Calculated properties

Task: estimate the r2SCAN result for Mn₃Co₄Ga (I4/mmm).
Answer: magnetization M 1.52 Bohr magnetons per atom